Crystal, Symmetry, Case, Method, Remark, Result
AuIn3Te5, C222, -, r2SCAN+rVV10, -, elastic shear modulus 15 GPa; modulus of elasticity in tension 39 GPa
niobium(III) iodide (NbI3), Pmmn, -, r2SCAN+rVV10, -, maximum on-site magnetic moment 0.58 μB; net magnetization 0.00 T; E(lowest non-FM order) − E(FM) -12 meV per magnetic atom
Cu3GeS4, I-42m, -, r2SCAN+rVV10, -, elastic shear modulus 34 GPa; modulus of elasticity in tension 90 GPa
Mg4Pt4GeSb3, P-43m, -, "r2SCAN+rVV10, for the best-conducting or the mean polarisation", -, E_pl of the lowest plasmon mode (best-conducting or average polarization) 2.37 eV
PdSeS, Pca21, (100) face, r2SCAN+rVV10, -, E_vac − E_VBM 5.0 eV
La2ZnO4, Pnma, (001) face, DFT (r2SCAN), -, surface energy 0.9 J m⁻²
MnP-type WP, Pnma, (101) surface, DFT (r2SCAN), -, surface energy 1.5 J m⁻²
HfCo8, I4/mmm, -, DFT (r2SCAN), -, formation enthalpy 0.0 eV per atom
ThCuPSe, P3m1, -, hybrid DFT (HSE06), -, computed E_g 1.7 eV
ScAlTiO5, Amm2, -, DFT (r2SCAN), without LO-TO splitting, ω_max(Γ) 797 cm-1
LiGaTiSiO6, Cm, -, DFT (PBEsol), -, bulk modulus B_0 172 GPa
SrLaZrTaO4N2, P21, "gap: HSE06, wavelength: 775, thickness: 500", DFT (r2SCAN), -, computed Kane parameter E_p for the transition across the lowest direct bandgap 0.09 eV
YBi5Ti3MoO18, P1, -, DFT (r2SCAN), -, elastic shear modulus 54 GPa; modulus of elasticity in tension 134 GPa
YAlC, Cmcm, -, vdW-DF-cx, -, volume 16 Å³ per atom
BaCu2GeO4, I41/acd, temperature: 300, "Boltzmann equation in PET-MAD, on a structure that the potential relaxed and DFT didn't", -, "average κ_L at 300 K (MLIP, BTE) 1.49 W/mK; maximum directional lattice thermal conductivity κ_lat at T = 300 K (BTE with MLIP force constants) 2.01 W/mK; lowest directional lattice thermal conductivity at 300 K from the Boltzmann transport equation with a machine-learning interatomic potential 1.23 W/mK; max/min LTC anisotropy at 300 K (MLIP-BTE) 1.64; average lattice thermal conductivity without isotope scattering at 300 K from the Boltzmann transport equation with a machine-learned interatomic potential 1.49 W/mK; MLIP-predicted mean relative line width of the phonon modes at 300 K from the Peierls-Boltzmann equation 4.16 %"
selenious anhydride (SeO2), P212121, (100) face, r2SCAN+rVV10, -, surface energy 0.3 J m⁻²